Computed values

## ZrTiPt2Si2 in Pmc21, no. 26, substitutional copper impurity at the platinum site (Cu_Pt) (next to 2 Pt, 4 Si, 4 Ti and 2 Zr), 1 in 8
r2SCAN results
lattice constant a: 3.850 Å
cell parameter along the b axis: 7.426 Å
lattice parameter c: 6.493 Å
⟨dNN⟩ (dopant site, 12-fold coordination): 2.762 Å
atomic volume change ΔΩ/Ω0: -0.722 %

## Zn2Sn2NAs3 in C2, no. 5, substitutional indium impurity at the zinc site (In_Zn), 1 in 8
r2SCAN results
lattice constant a: 12.45 Å
cell parameter along the b axis: 5.665 Å
lattice parameter c: 5.637 Å
⟨dNN⟩ at the dopant site: 2.212 Å
atomic volume change ΔΩ/Ω0: 2.236 %